Computed values

NaCl-type zinc sulfide / PBEsol / total energy with respect to the R3m structure (form 1): 270.6 meV per atom